Calculated properties

compound, symmetry, functional, theoretical energy band gap [eV]
Li3Ti3V5Co8Si8, Pmm2, TASK, 0.9